First-principles data

- monoclinic hafnium(IV) oxide, S-on-O substitution, at the O site with 3 Hf neighbors (average distance 2.08 Å), spin moment 0 μB in the +2 charge state and 1 μB in the +1 charge state: hybrid DFT (HSE06) (remark: it has rearranged away from the named sites; one charge is never the lowest (negative U); the host also self-traps holes; such barriers missed their lab check, and real ones can be far lower) classical thermal barrier for hole capture from the 1D configuration-coordinate model, starting charge state +1 0.01 eV, Marcus activation energy for hole capture by the defect in charge state +1 0.00 eV
- 4H-carborundum, interstitial Au atom, net magnetization 0 μB (q = +1), 1 μB (q = 0), metastable geometry for q = +1: hybrid DFT (HSE06) (remark: one charge is never the lowest (negative U); from an extrapolated curve; such barriers missed their lab check, and real ones can be far lower) classical electron capture barrier at charge +1 from the configuration coordinate diagram 0.10 eV
- alpha-quartz silicon(IV) oxide in P3₂21, #154, Hg-on-Si substitution, net magnetization 1 μB (q = -1), 0 μB (q = -2), metastable geometry for q = -2: DD-r2SCAN (remark: such barriers missed their lab check, and real ones can be far lower) classical electron capture barrier at charge -1 from the configuration coordinate diagram 2.06 eV, Marcus electron-capture barrier, q = -1 2.47 eV
- beta-trisilicon tetranitride, Bi-on-Si substitution, total spin moment of 0 μB in the -1 charge state and 1 μB in the -2 charge state: DFT (r2SCAN) (remark: it has rearranged away from the named sites; such barriers missed their lab check, and real ones can be far lower) classical electron capture barrier at charge -1 from the configuration coordinate diagram 0.01 eV, Marcus electron-capture barrier, q = -1 0.01 eV
- GaN (gallium mononitride), complex formed by an interstitial H atom and a vacancy on the N sublattice, total spin moment of 0 μB in the +2 charge state and 1 μB in the +1 charge state: DD-r2SCAN (remark: one charge is never the lowest (negative U); one vibration describes it poorly; such barriers missed their lab check, and real ones can be far lower) classical thermal barrier for hole capture from the 1D configuration-coordinate model, starting charge state +1 0.88 eV
- Si (elemental silicon), interstitial Sc atom, total spin moment of 2 μB in the +1 charge state and 3 μB in the 0 charge state: DD-r2SCAN (remark: the spin is unsure; from an extrapolated curve; such barriers missed their lab check, and real ones can be far lower) classical electron capture barrier at charge +1 from the configuration coordinate diagram 0.26 eV